[DFT (PBEsol)] Mo2AsP (space group Pmn21), (100) surface, 4.9 Å film: average distance from each atom to its closest neighbor = 2.418 angstrom, film thickness (nucleus to nucleus) = 3.575 angstrom, shortest interatomic distance = 2.337 angstrom